{"compound": "(100)-oriented ordered CdS0.6Te0.4 surface", "space_group": "I-4m2", "system": "8.8 Å thick", "method": "PET-OMat-S (machine-learned potential)", "E_surf [J m-2]": 0.24}
{"compound": "(010)-oriented Ta2W2Mo surface", "space_group": "Cm", "system": "6.7 Å thick", "method": "PBEsol", "remark": "doubtful", "N(E) within ~0.2 eV of EF [states/eV per atom]": 0.879}
{"compound": "NbVO5", "space_group": "Cm", "system": "(010) surface, 7.4 Å film", "method": "PBEsol", "electron affinity χ [eV]": 5.07}
{"compound": "SnSSe", "system": "2D sheet", "method": "HSE03", "remark": "doubtful", "ionization potential (IP) [eV]": 6.83}
{"compound": "AgAl", "space_group": "R-3m", "system": "neutral Ag interstitial, 32-atom cell", "method": "PBEsol", "N(E) within ~0.4 eV of EF [states/eV per atom]": 0.320}
{"compound": "hexagonal Laves phase ZrOs2", "system": "Sc-for-Zr substitution, 1 in every 12 substituted", "method": "PET-OMat-S (machine-learned potential)", "ΔE_sub [eV]": 0.02}
{"compound": "(110)-oriented CoFe surface", "space_group": "Pm-3m", "system": "3.9 Å thick", "method": "PBE", "remark": "doubtful: it includes the strain energy of another functional's geometry", "E_surf [J m-2]": 2.30}
{"compound": "(100)-oriented ordered W0.25Mo0.75 surface", "space_group": "C2/m", "system": "13.3 Å thick", "method": "r2SCAN", "electron work function [eV]": 4.64}
{"compound": "Ba2SrTi3O9", "space_group": "P4mm", "system": "Nb-for-Ti substitution (site 1 of 3), 1 in every 6 substituted", "method": "PBEsol", "unit cell dimension a [Å]": 3.965, "unit-cell parameter c [Å]": 11.91, "mean distance between the dopant and its 6 nearest neighbours [Å]": 1.987, "relative change in mean atomic volume [%]": 0.893}
{"compound": "breithauptite (nickel monoantimonide)", "space_group": "P63/mmc", "system": "(11-20) surface plane, 5.9 Å thick", "method": "PBEsol", "N(E) within ~0.4 eV of EF [states/eV per atom]": 0.676}
{"compound": "Ti3WSi8", "space_group": "C2", "method": "r2SCAN+D3(BJ)", "N(E) within ~0.4 eV of EF [states/eV per atom]": 0.376}
{"compound": "Al3NPSb", "space_group": "Cm", "system": "neutral P interstitial, 36-atom cell", "method": "SCAN", "N(E) within ~0.4 eV of EF [states/eV per atom]": 0.116}
{"compound": "LiAgH3", "space_group": "R3c", "method": "PBE", "formation enthalpy [eV atom⁻¹]": 0.07}
{"compound": "Ti3Ni3Cd2Si", "space_group": "Amm2", "method": "WC", "remark": "doubtful: it includes the strain energy of another functional's geometry", "ΔH_mix relative to TiNiCd (P-62m) and TiNiSi (P-62m) [meV/atom]": -28.23}
{"compound": "ordered AlAs0.5Sb0.5", "space_group": "P2", "system": "Si-for-Al substitution (site 2 of 2), 1 in every 12 substituted", "method": "LDA", "calculated largest eigenvalue gap in the neighborhood of the Fermi level [eV]": 0.656, "calculated energy separation between the highest filled and lowest empty states [eV]": 0.000}
{"compound": "indium(II) selenide", "system": "2D sheet", "method": "HSE06", "electron affinity χ [eV]": 3.94}